| Crystal | Space group | System | Theory | Remark | Result |
|---|---|---|---|---|---|
| TiSi2 | Cmcm | free-standing 0.78 nm diameter [100] nanowire, 12 atoms per repeat, as Ti4Si8 | r2SCAN | this method missed its lab check on elements' work functions; magnetic here, unlike the bulk, perhaps spuriously | workfunction ϕ 4.11 eV |
| Al(CH3CH(CH2)CH3)3 adsorbed on Al/Ni-terminated NiAl(110) precovered with 1.2 iPr-amd per nm² | - | 1.64 nm² cell, iPr-amd: N,N'-diisopropylacetamidinate | rev-vdW-DF2 | this method missed its lab check on clean surfaces; it may split as it lands; an adsorbed state may be short-lived; it binds differently on the clean surface | weakening of adsorption relative to the clean surface (positive if weaker) 0.70 eV |
| In-Ga-Zn oxide (amorphous, 1:2:1 metal atomic ratio) | - | Zn atom (bonded to 5 O; 3.45 Å from the defect) at interstitial H (charge -1; as H on metal; nearest metals Ga at 1.5 Å, Ga at 2.6 Å, Ga at 2.8 Å, Ga at 3.4 Å and Zn at 3.4 Å) | HSE06 on r2SCAN geometries | such values missed their lab check; a learned potential made the glass; usually not the lowest form at this charge; includes a lasting rearrangement of the glass | C_Q (e²qQ/h) of ⁶⁷Zn 24.7 MHz |
| an O vacancy with added NH near the interface of amorphous SiO2 on amorphous InGaZnO4 | - | 5.6 Å into the amorphous SiO2 from interface 1 | HSE06 | one site in one model; a lower state of another sort isn't counted; not checked against measurements | binding energy (positive if bound) relative to a free NH radical, charge +2 before and after 1.52 eV; BE w.r.t. free NH radical (EF at amorphous InGaZnO4 VB maximum, positive = bound) 1.52 eV; energy required to remove the bound NH as a free radical with the electron chemical potential at mid-gap of amorphous InGaZnO4 2.00 eV; binding energy with respect to the gas-phase NH radical (positive when bound) for EF at the conduction band edge of amorphous InGaZnO4 4.60 eV |
| a single Au adatom at a B step (with a triangular microfacet) of Al(111) | - | - | transition-state theory on RPBE with r2SCAN+rVV10's prefactor | the same calculation in r2SCAN+rVV10 missed its lab check on barriers; the prefactor is assumed, and may be tenfold off | step-edge exchange rate per path for adatom descent at 25 °C 1.9e+10 s⁻¹; step-edge exchange rate per path for adatom descent at 100 °C 4.5e+10 s⁻¹ |
| ferroelectric o-phase (Pca21) Hf0.5Zr0.5O2 (001) layer between two grounded W (110) contacts | - | 8 cation monolayers, chemically ordered alloy, epitaxially strained bcc W, ideal abrupt monodomain, nonpolar reference cubic fluorite, Mo substituted for the electrode metal in the plane next to the film at the top interface, P pointing into the top interface | TASK on r2SCAN+rVV10 geometries | not checked against measurements | shift in the top-interface electron SBH from the unmodified interface's -0.47 eV |
| near-interface V_Ga-H defect at Si3N4 on the polar faces of Al0.25Ga0.75N | - | 3.2 Å into Al0.25Ga0.75N from its metal-face (0001) plane, which forms interface 1 with Si3N4 | HSE06 | one site in one model; this method missed its lab check | a_iso (14N, atom with the most spin, q = 0) 16.7 MHz |
| monoclinic HfO2 | P21/c | N on O's site next to Ta on Hf's site, charge -1, spin 1/2, on the O site with 4 Hf at a mean 2.20 Å, about C1 symmetry, nucleus: O with 2 Hf at 2.03 to 2.12 Å and 1 Ta at 2.09 Å, 2.09 Å from the atom with the most spin | PBEsol on HSE06 geometries | - | ¹⁷O isotropic hyperfine coupling constant 3.82 MHz; uniaxial hyperfine constant b of the oxygen-17 nucleus (A∥ = a + 2b) -1.48 MHz; Voronoi atomic spin population ρ 0.026 electrons |
| amorphous In-Zn oxide (In:Zn = 2:1) | - | In atom (bonded to 5 O; to 6 O without the defect; 2.49 Å from the defect) at an O vacancy with one H 3.3 Å away (charge -1; as H on metal; the missing O was bonded to 3 In and 1 Zn; the metals nearest to the vacant site are In at 1.8 Å, In at 1.9 Å, In at 2.0 Å, In at 3.4 Å and In at 3.5 Å) | r2SCAN | not checked against measurements; a learned potential made the glass; metals trap two of the electrons, and in HSE06 such forms are almost never as stable as charge +1; without the cell's charged background, about 0.2 eV higher per unit of positive charge; with the core hole its sign may differ | initial-state In 1s core-level binding energy shift relative to the In average in the defect-free film -0.29 eV; defect-induced initial-state shift in the In 1s binding energy of the same atom -0.01 eV |
| Ge:Mg (Fd-3m, [Mg] = 6.8×10²⁰ cm⁻³, 1.56% of Ge sites) | - | periodically doped with neutral impurities, r2SCAN cell parameters from before doping, excluding SOC, CB edge read at the L point | TASK on r2SCAN geometries | the same calculation in HSE06 missed its lab check | blue shift of the absorption edge of the undoped host at the same hole concentration in jellium 0.967 eV; hole effective mass from the plasma frequency (undoped host in jellium, same p) 0.299 m_0; unscreened intraband plasma energy ħω_p of the undoped host cell charged with an equal number of holes in jellium 2.51 eV |
| In-Ga-O in the amorphous phase (In:Ga at. ratio 1:5) | - | Ga atom (bonded to 4 O; 3.00 Å from the defect) at an O vacancy with one H 3.2 Å away (charge -1; as H on metal; the missing O was bonded to 3 Ga; the metals nearest to the vacant site are Ga at 1.6 Å, In at 1.8 Å, Ga at 2.1 Å, Ga at 3.1 Å and Ga at 3.4 Å) | LAK on r2SCAN geometries | such values missed their lab check; a learned potential made the glass; metals trap two of the electrons, and in HSE06 such forms are almost never as stable as charge +1 | ⁷¹Ga quadrupole coupling C_Q (eQV_zz/h) -19.6 MHz |
| the reaction 7 Al(C2H5)3(g) + ZrF4(g) → ZrAl3(s) + 4 Al(C2H5)2F(g) + 13 C2H4(g) + 13/2 H2(g) | - | - | optB88-vdW//rev-vdW-DF2 | this method missed its lab check, putting depositions too far uphill | electronic reaction energy ΔEr 10.49 eV; ΔG_rxn (200 °C, each gas at 1 bar) -0.85 eV; ΔG_rxn (300 °C, each gas at 1 bar) -2.85 eV; ΔG_rxn (400 °C, each gas at 1 bar) -4.83 eV |
| Al2O3 on GaN(0001) | - | N dangling bond (backed by three Ga) with O in place of the N (charge 0; 1.2 Å into the GaN from the interface at the N face (000-1) of GaN; nearest its centre are O at 0.0 Å, Ga at 1.9 Å and Ga at 1.9 Å) in a stack | PBEsol on HSE06 geometries | atoms' shifts narrowly missed their lab check; one small model of the interface; the glass has partly ordered | initial-state ΔBE(Ga 2p) due to the defect (avg. of 3 atoms, 1.9 Å from defect center) 0.06 eV; initial-state ΔBE(N 1s) due to the defect (avg. of 3 atoms, 3.0 Å from defect center) -0.02 eV; initial-state shift in the 2p binding energy of one gallium atom caused by the defect centered 3.0 Å away -0.01 eV; initial-state ΔBE(N 1s) due to the defect (avg. of 6 atoms, 3.2 Å from defect center) 0.09 eV; initial-state shift in the 1s binding energy of one oxygen atom caused by the defect centered 3.5 Å away -0.10 eV; initial-state shift in the 1s binding energy of one oxygen atom caused by the defect centered 3.6 Å away -0.08 eV |
| α-quartz SiO2(0001) with a surface concentration of geminal silanols of 9.7 × 10¹⁴ cm⁻² | - | ordered monolayer of the aminosilane C15H36N2Si (O-H* + R-SiMe2(NMe2) → O-SiMe2R* + HNMe2, R = 11-aminoundecyl), 1.95 molecules/nm², 2 per cell | optB88-vdW on rev-vdW-DF2 geometries | not checked against measurements | reaction energy per molecule relative to the uncoated surface and gas-phase molecules (negative = favorable) -1.75 eV |
| 4H-CSi | - | C interstitial neighboring S substituting for C (C_{i}–S_{C}), quasi-cubic (k) C site, total magnetic moment 1 μB for q = +3 and 0 μB for q = +2, metastable configuration for q = +2 | r2SCAN | the pair isn't bound at some charges | ΔQ (+3/+2) 2.18 amu^½ Å; maximum atomic displacement between charge states +3 and +2 0.47 Å |
| w-AlN | - | vacancy on the N sublattice neighboring Hf substituting for Al (V_{N}–Hf_{Al}), charge 0, spin 1, about Cs symmetry, nucleus: Al with 4 N at 1.89 to 1.93 Å, 4.82 Å from the atom with the most spin | PBEsol on HSE06 geometries | - | quadrupole coupling constant CQ(²⁷Al) 3.97 MHz; Voronoi atomic spin population ρ 0.008 electrons |
| reaction Rh(EtCp)(chd)* → Rh(cyclo[CH2CHCHCHCHCH])(EtCp)* + H* on Rh(111) precovered with 7.6 O per nm² | - | 1.57 nm² cell, chd: 1,3-cyclohexadiene | rev-vdW-DF2 | this method missed its lab check on clean surfaces' barriers; the layer has a lower arrangement that the search missed; counts from the reactant's rearranged layer; the top may be too high, as its layer is in a higher form than the reactant's; the search may have missed a lower arrangement of the layer; any barrier to entering the layer is left out | apparent activation barrier, referenced to the gas-phase reactant -0.95 eV |
| In-Ga-Zn oxide (amorphous, 1:1:4 metal atomic ratio) | - | O atom (bonded to 1 Ga and 3 Zn; 3.22 Å from the defect) at interstitial H (charge -1; as a hydroxyl; nearest metals Zn at 2.3 Å, Zn at 2.5 Å, Zn at 2.5 Å, Zn at 2.6 Å and Ga at 2.9 Å) | r2SCAN | not checked against measurements; a learned potential made the glass; it may ionize in a larger cell; metals trap two of the electrons, and in HSE06 such forms are almost never as stable as charge +1; includes a lasting rearrangement of the glass; without the cell's charged background, about 0.2 eV higher per unit of positive charge; with the core hole its sign may differ | initial-state O 1s core-level binding energy shift relative to the O average in the defect-free film -0.16 eV; defect-induced initial-state shift in the O 1s binding energy of the same atom -0.14 eV |
| gaseous Mo(O2CH)2 | - | name: bis(formato)molybdenum | G0W0@ωB97X-D3(BJ)//ωB97X-D3(BJ) | not checked against measurements | binding energy of occupied level 1, counted from the highest, with levels of like energy grouped 8.7 eV; binding energy of occupied level 2, counted from the highest, with levels of like energy grouped 8.8 eV; binding energy of occupied level 3, counted from the highest, with levels of like energy grouped 9.3 eV; binding energy of occupied level 4, counted from the highest, with levels of like energy grouped 11.7 eV; binding energy of occupied level 5, counted from the highest, with levels of like energy grouped 12.0 eV; binding energy of occupied level 6, counted from the highest, with levels of like energy grouped 12.3 eV |
| bare (110)-oriented tungsten surface | - | adsorbed product of the step Ta(NMe2)5 → Ta(NMe2)4* + NMe2*, adsorbate coverage of 0.88 per nm² | r2SCAN on r2SCAN+rVV10 geometries | the product may have lower forms | work function (WF) of the surface with the adsorbed species 2.74 eV |
| β-Si3N4(0001) with 6.0 NH2 and 6.0 NH per nm² | - | etch step (*N)SiF3 + HF(g) + HF(g) → *NH + HF(g) + SiF4(g) (HF breaking the last Si-N back bond, with a second HF as the proton's relay; once the site has reacted with 2 HF; the site also has a dative bond), 1.50 nm² cell | RPBE//r2SCAN+rVV10 | r2SCAN+rVV10 missed its lab check on barriers; a higher saddle may lie on the way; a lower path may exist; the reference surface relaxed to a lower form; the saddle covers only a later part of the step | ETS relative to the separated reactants 1.05 eV |
| bare TiN(100) surface | - | ordered monolayer of the carboxylic acid C19H38O2 (R-COOH → RCOO* + ½ H2, R = octadecyl), 3.74 molecules/nm², 1 per cell | r2SCAN+rVV10 on rev-vdW-DF2 geometries | not checked against measurements | reaction energy per molecule relative to the uncoated surface and gas-phase molecules (negative = favorable) -4.00 eV; work function of the surface without the monolayer 2.80 eV |
| In-Ga-Zn oxide (amorphous, 2:1:3 metal atomic ratio) | - | O atom (bonded to 3 In and 1 Zn at 1.99 to 2.21 Å) (the lower in coupling of 2 such), defect-free, melt-quenched sample 5 | HSE06 on r2SCAN geometries | such values missed their lab check; a learned potential made the glass | ¹⁷O NMR quadrupolar coupling parameter C_Q -3.17 MHz |
| o-phase Hf0.5Zr0.5O2(100) on an amorphous SiO2 layer | - | O vacancy with added F (charge +1; 0.4 Å into the orthorhombic Hf0.5Zr0.5O2 from the interface; nearest its centre are F at 0.0 Å, Zr at 2.1 Å and Hf at 2.1 Å) in a stack | PBEsol on HSE06 geometries | atoms' shifts narrowly missed their lab check; one small model of the interface; the alloy is an ordered stand-in | initial-state shift in the 3d binding energy of one zirconium atom caused by the defect centered 2.1 Å away 0.40 eV; initial-state shift in the 4f binding energy of one hafnium atom caused by the defect centered 2.1 Å away 0.24 eV; initial-state O 1s core-level shift (CLS) in binding energy due to the defect for a single atom at 2.5 Å from its centre (lower in value of 2 inequivalent sites there) 0.08 eV; initial-state O 1s core-electron binding energy shift (ΔCEBE) induced by the defect on one atom lying 2.5 Å from its centre, the higher in value of 2 classes at that radius 0.21 eV; initial-state shift in the 1s binding energy of one oxygen atom caused by the defect centered 2.6 Å away 0.20 eV; initial-state shift in the 1s binding energy of one oxygen atom caused by the defect centered 2.7 Å away -0.02 eV |